Simulation summary

GaCr in Pm-3m, #221, ε_[111] = +1.6%, uniaxial by PBEsol+SOC -> density of states within about 0.4 eV of the Fermi energy 0.888 states/eV per atom, maximum local spin moment 2.922 μB, magnitude of the largest atomic orbital magnetic moment 0.008 μB
Pt3AgNi4 in P2/m by EAM (force field) (remark: without LO-TO splitting) -> highest-frequency Γ mode without LO–TO splitting 269 cm⁻¹